DFT results

BiTaO4 (bismuth tantalate) (No. 15) by DFT-r2SCAN => bulk modulus 144 GPa
CdO2 (cadmium peroxide) (No. 58) by r2SCAN+rVV10 => bulk modulus 131 GPa
Ba3Ge2O4 (No. 166) by r2SCAN+rVV10 => bulk modulus 75 GPa
ZnRhO3 (C2/m) by DFT-r2SCAN => bulk modulus 157 GPa
Mg8TeO32S7 (No. 35) by DFT-PBEsol => bulk modulus 66 GPa
ordered ThTe1.5Se1.5 (No. 6) by DFT-r2SCAN => bulk modulus 22 GPa
AlNH3PO4 (No. 143) by r2SCAN+rVV10 => bulk modulus 29 GPa
CuNa7Si8O8N8 (No. 1) by r2SCAN+rVV10 => bulk modulus 109 GPa